First-principles data

non-crystalline In–Ga–Zn oxide with [In]:[Ga]:[Zn] = 3:1:2, In atom (bonded to 5 O; 3.38 Å from the defect) at an O vacancy (charge +2; the missing O was bonded to 3 In and 1 Zn; nearest metals In at 2.4 Å, In at 2.4 Å, In at 2.4 Å, Zn at 2.9 Å and In at 3.2 Å)
functional: r2SCAN
remark: not checked against measurements; a learned potential made the glass; without the cell's charged background, about 0.2 eV higher per unit of positive charge; with the core hole its sign may differ
initial-state ΔBE(In 1s) vs. the In mean in the defect-free film: -0.10 eV
In 1s binding energy shift without final-state effects, relative to the same atom in the absence of the defect: 0.04 eV

a-InGaZnO4 obtained at a quenching rate of 3 K ps⁻¹, In atom (bonded to 5 O; to 6 O without the defect; 3.77 Å from the defect) at an O vacancy holding two H (charge +2; as one H on metal and a hydroxyl; the missing O was bonded to 2 In, 1 Ga and 1 Zn; nearest metals Ga at 1.9 Å, Zn at 2.1 Å, In at 2.3 Å, In at 2.5 Å and Zn at 3.3 Å)
functional: r2SCAN
remark: not checked against measurements; a learned potential made the glass; without the cell's charged background, about 0.2 eV higher per unit of positive charge; with the core hole its sign may differ
initial-state ΔBE(In 1s) vs. the In mean in the defect-free film: 0.11 eV
In 1s binding energy shift without final-state effects, relative to the same atom in the absence of the defect: 0.28 eV

amorphous InGaO_x (In/Ga = 3/1), In atom (bonded to 6 O; 3.70 Å from the defect) at an O vacancy (charge +2; the missing O was bonded to 3 In; nearest metals In at 2.2 Å, In at 2.3 Å, In at 2.3 Å, In at 3.6 Å and In at 3.6 Å)
functional: r2SCAN
remark: not checked against measurements; a learned potential made the glass; without the cell's charged background, about 0.2 eV higher per unit of positive charge; with the core hole its sign may differ
initial-state ΔBE(In 1s) vs. the In mean in the defect-free film: 0.08 eV
In 1s binding energy shift without final-state effects, relative to the same atom in the absence of the defect: 0.07 eV

amorphous InZnO_x (In/Zn = 5/1), In atom (bonded to 5 O and 1 H; to 5 O without the defect; 2.06 Å from the defect) at an O vacancy holding two H (charge 0; as two H on metals; the missing O was bonded to 3 In; nearest metals In at 2.0 Å, In at 2.1 Å, In at 2.3 Å, In at 2.8 Å and In at 3.3 Å)
functional: r2SCAN
remark: not checked against measurements; a learned potential made the glass; with the core hole its sign may differ
initial-state ΔBE(In 1s) vs. the In mean in the defect-free film: 0.10 eV
In 1s binding energy shift without final-state effects, relative to the same atom in the absence of the defect: -0.01 eV

amorphous In-Ga-Zn oxide (In:Ga:Zn = 2:2:1), In atom (neighbours O at 2.13, 2.16, 2.26, 2.41 and 2.44 Å; H at 1.89 Å; nearest metal In at 3.25 Å; 1.89 Å from the defect) at interstitial H (charge -1; as H on metal; nearest metals In at 1.9 Å, In at 2.0 Å, Zn at 2.5 Å, Ga at 2.7 Å and Zn at 3.1 Å)
functional: r2SCAN
remark: not checked against measurements; a learned potential made the glass; usually not the lowest form at this charge; includes a lasting rearrangement of the glass; without the cell's charged background, about 0.2 eV higher per unit of positive charge; with the core hole its sign may differ
initial-state ΔBE(In 1s) vs. the In mean in the defect-free film: 0.67 eV
In 1s binding energy shift without final-state effects, relative to the same atom in the absence of the defect: 0.34 eV

non-crystalline In–Ga–Zn oxide with [In]:[Ga]:[Zn] = 4:1:1, In atom (with a share of the trapped electrons; neighbours O at 2.23, 2.31, 2.33, 2.33 and 2.41 Å; nearest metal In at 2.94 Å; 1.62 Å from the defect) at an O vacancy (charge 0; the missing O was bonded to 2 In and 1 Ga; nearest metals In at 1.6 Å, In at 1.8 Å, Ga at 2.8 Å, In at 3.2 Å and In at 3.9 Å)
functional: r2SCAN
remark: not checked against measurements; a learned potential made the glass; includes a lasting rearrangement of the glass; with the core hole its sign may differ
initial-state ΔBE(In 1s) vs. the In mean in the defect-free film: 0.63 eV
In 1s binding energy shift without final-state effects, relative to the same atom in the absence of the defect: 0.27 eV

non-crystalline In–Ga–Zn oxide with [In]:[Ga]:[Zn] = 4:2:3, In atom (bonded to 5 O; to 6 O without the defect; 2.44 Å from the defect) at interstitial H (charge +1; as a hydroxyl; nearest metals Zn at 2.3 Å, In at 2.4 Å, Ga at 2.5 Å, Zn at 2.7 Å and In at 3.0 Å)
functional: r2SCAN
remark: not checked against measurements; a learned potential made the glass; includes a lasting rearrangement of the glass; without the cell's charged background, about 0.2 eV higher per unit of positive charge; with the core hole its sign may differ
initial-state ΔBE(In 1s) vs. the In mean in the defect-free film: -0.30 eV
In 1s binding energy shift without final-state effects, relative to the same atom in the absence of the defect: 0.15 eV

In2O3 with an amorphous structure, In atom (bonded to 6 O; 3.51 Å from the defect) at interstitial H (charge -1; as a hydroxyl; nearest metals In at 2.6 Å, In at 2.7 Å, In at 2.8 Å, In at 2.8 Å and In at 3.1 Å)
functional: r2SCAN
remark: not checked against measurements; a learned potential made the glass; it may ionize in a larger cell; metals trap two of the electrons, and in HSE06 such forms are almost never as stable as charge +1; includes a lasting rearrangement of the glass; without the cell's charged background, about 0.2 eV higher per unit of positive charge; with the core hole its sign may differ
initial-state ΔBE(In 1s) vs. the In mean in the defect-free film: 0.20 eV
In 1s binding energy shift without final-state effects, relative to the same atom in the absence of the defect: -0.15 eV

amorphous InGaO_x (In/Ga = 1/5), In atom (bonded to 6 O; 4.00 Å from the defect) at an O vacancy (charge 0; the missing O was bonded to 3 Ga; nearest metals Ga at 1.5 Å, Ga at 1.6 Å, Ga at 2.2 Å, Ga at 3.5 Å and Ga at 3.9 Å)
functional: r2SCAN
remark: not checked against measurements; a learned potential made the glass; with the core hole its sign may differ
initial-state ΔBE(In 1s) vs. the In mean in the defect-free film: 0.19 eV
In 1s binding energy shift without final-state effects, relative to the same atom in the absence of the defect: 0.01 eV

non-crystalline In–Ga–Zn oxide with [In]:[Ga]:[Zn] = 1:1:2, In atom (bonded to 5 O; 3.82 Å from the defect) at an O vacancy holding one H (charge +1; as H on metal; the missing O was bonded to 1 In, 1 Ga and 1 Zn; nearest metals Ga at 1.6 Å, In at 2.1 Å, Zn at 2.4 Å, Zn at 3.2 Å and Zn at 3.3 Å)
functional: r2SCAN
remark: not checked against measurements; a learned potential made the glass; without the cell's charged background, about 0.2 eV higher per unit of positive charge; with the core hole its sign may differ
initial-state ΔBE(In 1s) vs. the In mean in the defect-free film: 0.22 eV
In 1s binding energy shift without final-state effects, relative to the same atom in the absence of the defect: 0.12 eV

amorphous InZnO_x (In/Zn = 1/3), In atom (bonded to 5 O; 3.36 Å from the defect) at an O vacancy holding two H (charge 0; as two H on metals; the missing O was bonded to 1 In and 3 Zn; nearest metals Zn at 1.9 Å, Zn at 2.1 Å, Zn at 2.2 Å, In at 2.3 Å and Zn at 3.0 Å)
functional: r2SCAN
remark: not checked against measurements; a learned potential made the glass; with the core hole its sign may differ
initial-state ΔBE(In 1s) vs. the In mean in the defect-free film: -0.05 eV
In 1s binding energy shift without final-state effects, relative to the same atom in the absence of the defect: 0.01 eV

amorphous In-Ga-Zn oxide (In:Ga:Zn = 3:2:1), In atom (bonded to 6 O; 3.70 Å from the defect) at an O vacancy (charge +2; the missing O was bonded to 2 In and 1 Ga; nearest metals In at 2.0 Å, In at 2.4 Å, Ga at 2.6 Å, Ga at 3.0 Å and Ga at 3.4 Å)
functional: r2SCAN
remark: not checked against measurements; a learned potential made the glass; without the cell's charged background, about 0.2 eV higher per unit of positive charge; with the core hole its sign may differ
initial-state ΔBE(In 1s) vs. the In mean in the defect-free film: -0.10 eV
In 1s binding energy shift without final-state effects, relative to the same atom in the absence of the defect: 0.09 eV

amorphous In-Ga-Zn oxide (In:Ga:Zn = 5:1:6), In atom (bonded to 5 O and 1 H; to 6 O without the defect; 1.89 Å from the defect) at an O vacancy holding two H (charge +2; as one H on metal and a hydroxyl; the missing O was bonded to 1 In and 3 Zn; nearest metals Zn at 1.8 Å, In at 2.0 Å, Zn at 2.4 Å, Zn at 2.4 Å and In at 3.6 Å)
functional: r2SCAN
remark: not checked against measurements; a learned potential made the glass; includes a lasting rearrangement of the glass; without the cell's charged background, about 0.2 eV higher per unit of positive charge; with the core hole its sign may differ
initial-state ΔBE(In 1s) vs. the In mean in the defect-free film: -0.02 eV
In 1s binding energy shift without final-state effects, relative to the same atom in the absence of the defect: 0.39 eV

non-crystalline In–Ga–Zn oxide with [In]:[Ga]:[Zn] = 2:1:3, In atom (bonded to 6 O; 2.49 Å from the defect) at interstitial H (charge -1; as a hydroxyl; nearest metals Zn at 2.3 Å, Zn at 2.4 Å, Zn at 2.5 Å, In at 2.5 Å and Zn at 2.7 Å)
functional: r2SCAN
remark: not checked against measurements; a learned potential made the glass; it may ionize in a larger cell; metals trap two of the electrons, and in HSE06 such forms are almost never as stable as charge +1; includes a lasting rearrangement of the glass; without the cell's charged background, about 0.2 eV higher per unit of positive charge; with the core hole its sign may differ
initial-state ΔBE(In 1s) vs. the In mean in the defect-free film: -0.67 eV
In 1s binding energy shift without final-state effects, relative to the same atom in the absence of the defect: 0.26 eV

amorphous InZnO_x (In/Zn = 2/1), In atom (bonded to 5 O; 2.97 Å from the defect) at interstitial H (charge -1; as H on metal; nearest metals In at 1.9 Å, In at 1.9 Å, In at 3.0 Å, In at 3.1 Å and In at 3.4 Å)
functional: r2SCAN
remark: not checked against measurements; a learned potential made the glass; the structure isn't a minimum in HSE06; usually not the lowest form at this charge; without the cell's charged background, about 0.2 eV higher per unit of positive charge; with the core hole its sign may differ
initial-state ΔBE(In 1s) vs. the In mean in the defect-free film: -0.12 eV
In 1s binding energy shift without final-state effects, relative to the same atom in the absence of the defect: -0.03 eV

non-crystalline In–Ga–Zn oxide with [In]:[Ga]:[Zn] = 10:1:1, In atom (bonded to 5 O; 3.30 Å from the defect) at interstitial H (charge +1; as a hydroxyl; nearest metals In at 2.6 Å, In at 2.7 Å, In at 2.7 Å, Ga at 2.9 Å and In at 3.0 Å)
functional: r2SCAN
remark: not checked against measurements; a learned potential made the glass; without the cell's charged background, about 0.2 eV higher per unit of positive charge; with the core hole its sign may differ
initial-state ΔBE(In 1s) vs. the In mean in the defect-free film: 0.42 eV
In 1s binding energy shift without final-state effects, relative to the same atom in the absence of the defect: -0.01 eV